Formula	Space group	Functional	Remark	E_f [eV atom⁻¹]
Hf2TaS5Te	P3m1	vdW-DF3-opt1	-	-1.37
W2VSe6	Cm	mBEEF	doubtful: it includes the strain energy of another functional's geometry	-0.50